mBJ gives Hg3ZnTe4 (space group Pc) a directionally averaged hole effective mass (harmonic mean) of 0.118 m_e.
r2SCAN-L predicts that KTlZn2As2 (space group P-3m1) has a directionally averaged hole effective mass (harmonic mean) of 0.126 m_e.
r2SCAN+D3(BJ) gives BNH2 (space group P43212) (at 0.5 GPa) a directionally averaged hole effective mass (harmonic mean) of 5.367 m_e.
GFN1-xTB (tight binding) predicts that WMo2Se6 (space group P-6m2) (-3% equibiaxial strain in (0001)) (remark: doubtful: it relaxed to a cell whose proportions differ from the given one's by over 8%) has a directionally averaged hole effective mass (harmonic mean) of 1.135 m_e, an E_strain of 19.48 meV atom⁻¹ and a mean in-plane stress σ_∥ (positive = tensile) of -5.424 GPa.
WC gives Ta2O5 (space group C2/m) (-2.25% biaxial strain in the (010) plane) a directionally averaged hole effective mass (harmonic mean) of 1.240 m_e.
LDA gives PbN3Cl (space group P2_1/m) (remark: doubtful) a directionally averaged hole effective mass (harmonic mean) of 0.851 m_e.
r2SCAN+D3(BJ) predicts that ZrTiSnS6 (space group R3) has a directionally averaged hole effective mass (harmonic mean) of 0.762 m_e.
rev-vdW-DF2 gives In2ZrCl6 (space group P-31m) a directionally averaged hole effective mass (harmonic mean) of 0.605 m_e, a C11 of 24.66 GPa, a C12 of 21.24 GPa, a C13 of 2.59 GPa and a C33 of 16.27 GPa.
AM05 predicts that ScPb2TaO6 (space group P4/mcc) has a directionally averaged hole effective mass (harmonic mean) of 0.541 m_e.
r2SCAN+D3(BJ) predicts that C8H10P2 (space group P2_1/c) (pressurized to 2 GPa) (remark: doubtful) has a directionally averaged hole effective mass (harmonic mean) of 2.633 m_e.
TM gives ScSiO (space group R-3m) (remark: doubtful: the gap is so narrow that the bands may be inverted) a directionally averaged hole effective mass (harmonic mean) of 0.738 m_e.
r2SCAN+rVV10 gives Mo3WTe8 (space group Imm2) (+1.5% biaxial strain in the (010) plane, other dimensions held) a directionally averaged hole effective mass (harmonic mean) of 1.236 m_e, an E_strain of 5.395 meV atom⁻¹ and a mean in-plane stress σ_∥ (positive = tensile) of 2.286 GPa.